Calculated properties

Compound, Symmetry, Case, Theory, Remark, Result
tetragonal TaMoCo6, No. 107, -, SevenNet-0 (machine-learned potential), -, average volume per atom 11.9 Å³ per atom
BaSrGe2Se4, P2/m, -, GLLB-SC, -, conduction-band effective mass 0.27 m₀
orthorhombic Hf4TiPt3, No. 65, -, DFT-r2SCAN, -, N(E) within ~0.2 eV of E_F 1.213 states/eV per atom
trigonal SrTeWO6, No. 143, on the lattice of BaTeWO6, DFT-r2SCAN, -, "calculated direct gap E_g,dir 3.377 eV"
C6H3Cl3, C2/c, -0.8% biaxial strain in the (001) plane, DSH, -, calculated band gap 6.66 eV
Cs2CaCd2Te4, C2/m, -, DFT-PBEsol, -, ΔE_f -0.96 eV atom⁻¹
orthorhombic Pt3Pd7, No. 38, -, DFT-r2SCAN, -, unit-cell parameter a 3.936 Å; unit-cell parameter b 3.906 Å; c-axis lattice parameter 19.58 Å; mass per unit volume 14.67 g/cm3; nearest-neighbor distance averaged over all atoms 2.759 Å
triclinic C28H12F4N4O2S2, No. 2, -, HSE06+D3, doubtful, conduction-band effective mass 2.33 m₀